VRhCoNi [No. 47], lattice fixed to that of VRhCoPt; PBEsol+SOC (remark: doubtful); density of states N(E) averaged over approximately EF ± 0.2 eV 0.732 states/eV per atom; maximum local spin moment 1.069 μ_B; magnitude of the largest atomic orbital magnetic moment 0.065 μ_B
YFeC₂ [No. 129]; DFT (PBEsol); density of states N(E) averaged over approximately EF ± 0.2 eV 0.510 states/eV per atom; spin polarization P close to the Fermi level -47.05 %; maximum local spin moment 0.879 μ_B; MAE (positive for easy axis) 0.004 meV/atom; magnetocrystalline anisotropy energy density (positive for an easy axis) 0.060 MJ/m³; orbital contribution to the magnetic moment of the most magnetic element 0.021 μ_B
Hf₂InTe₄ [No. 10], +2% strain applied along the [010] axis; DFT (PBEsol); density of states N(E) averaged over approximately EF ± 0.2 eV 0.412 states/eV per atom; strain energy 1.901 meV/atom; σ_uniaxial (tensile > 0) 0.992 GPa
Cr₃Rh₄ [No. 139], -1.5% (001) biaxial strain; DFT (PBEsol); density of states N(E) averaged over approximately EF ± 0.2 eV 0.944 states/eV per atom; strain energy 8.162 meV/atom; average in-plane stress (σxx + σyy)/2 (tensile > 0) -7.153 GPa
Mo₃Fe [No. 223]; HISS; density of states N(E) averaged over approximately EF ± 0.2 eV 0.467 states/eV per atom; arithmetic mean of the Voigt and Reuss shear moduli 103.2 GPa; Young's modulus (Voigt–Reuss–Hill average) 272.7 GPa; single-crystal elastic constant C11 508.5 GPa; single-crystal elastic constant C12 127.3 GPa; single-crystal elastic constant C44 66.71 GPa
Ti₂AuAg [No. 25]; DFT (PBEsol); density of states N(E) averaged over approximately EF ± 0.2 eV 1.047 states/eV per atom; mean magnitude of the group velocity on the Fermi surface 2.933 10⁵ m/s; spin polarization P close to the Fermi level 6.50 %; maximum local spin moment 0.389 μ_B; ΔE relative to Pmma 87.95 meV/atom
Mo₄IrRhCo₂ [No. 123]; HSE06 hybrid DFT; density of states N(E) averaged over approximately EF ± 0.2 eV 0.374 states/eV per atom; arithmetic mean of the Voigt and Reuss shear moduli 155.5 GPa; Young's modulus (Voigt–Reuss–Hill average) 398.6 GPa; single-crystal elastic constant C11 432.2 GPa; single-crystal elastic constant C12 289.6 GPa; single-crystal elastic constant C13 190.0 GPa
Mo₃Cu [No. 223], lattice fixed to that of Mo₃Pt; DFT (PBEsol); density of states N(E) averaged over approximately EF ± 0.2 eV 0.843 states/eV per atom
Ge3SSe3Te2 [P3m1], -3.6% biaxial strain in the (0001) plane; mBEEF; density of states N(E) averaged over approximately EF ± 0.2 eV 0.459 states/eV per atom
Fe₃Pt [No. 123]; PBEsol+SOC; density of states N(E) averaged over approximately EF ± 0.2 eV 0.945 states/eV per atom; maximum local spin moment 2.783 μ_B; magnitude of the largest atomic orbital magnetic moment 0.098 μ_B; ΔE relative to P2/m -19.26 meV/atom [observed: Fe3Pt (Cu3Au type, Pm-3m): ordered moment 2.7 μB (for Fe, 4.2 K, atomically ordered)]
LiAu₂Al [No. 225], lattice fixed to that of ZrAu₂Al; LDA (VWN)+SOC; density of states N(E) averaged over approximately EF ± 0.2 eV 0.305 states/eV per atom; mean magnitude of the group velocity on the Fermi surface 11.16 10⁵ m/s
MgTi₂TaO₆ [No. 146], +1.6% (0001) biaxial strain; BEEF-vdW (remark: doubtful: the average over energy may be far from the value at the Fermi level itself, and can even change the other way); density of states N(E) averaged over approximately EF ± 0.2 eV 0.487 states/eV per atom
RhRuAl [No. 69]; r2SCAN meta-GGA; density of states N(E) averaged over approximately EF ± 0.2 eV 0.783 states/eV per atom
HfTiMo2Si4 [Pmm2], at 1.5 GPa; DFT (PBEsol); density of states N(E) averaged over approximately EF ± 0.2 eV 0.427 states/eV per atom
HgTe [P63/mmc], at 0.5 GPa; vdW-DF2; density of states N(E) averaged over approximately EF ± 0.2 eV 0.698 states/eV per atom
Ba2TiSTe2Se [Immm]; MS-PBEl; density of states N(E) averaged over approximately EF ± 0.2 eV 0.122 states/eV per atom
BaSb [No. 12]; r2SCAN meta-GGA; density of states N(E) averaged over approximately EF ± 0.2 eV 0.147 states/eV per atom; ΔE relative to P-62m 53.63 meV/atom; mean magnitude of the group velocity on the Fermi surface 2.531 10⁵ m/s
RhPd₄Zn₅ [No. 123]; DFT (PBEsol); density of states N(E) averaged over approximately EF ± 0.2 eV 0.272 states/eV per atom
Ir₆Ge₂Si [No. 189]; HSE06 hybrid DFT; density of states N(E) averaged over approximately EF ± 0.2 eV 0.357 states/eV per atom
Cu3CoPtNi [P4mm]; AM05; density of states N(E) averaged over approximately EF ± 0.2 eV 1.091 states/eV per atom; spin polarization P close to the Fermi level -59.44 %; maximum local spin moment 1.677 μ_B
Y₅N [No. 166], -2.25% strain applied along the [1-100] axis; r2SCAN-L; density of states N(E) averaged over approximately EF ± 0.2 eV 1.070 states/eV per atom
NbWRuCo₅ [No. 25]; DFT (PBEsol) (remark: doubtful: the average over energy may be far from the value at the Fermi level itself, and can even change the other way); density of states N(E) averaged over approximately EF ± 0.2 eV 0.904 states/eV per atom
RhGa2 [P4/mmm]; SCAN; density of states N(E) averaged over approximately EF ± 0.2 eV 0.421 states/eV per atom; mean magnitude of the group velocity on the Fermi surface 7.124 10⁵ m/s
Ti₄Mn₃Pd [No. 123]; TASK (remark: doubtful); density of states N(E) averaged over approximately EF ± 0.2 eV 0.793 states/eV per atom; spin polarization P close to the Fermi level -43.14 %; maximum local spin moment 3.521 μ_B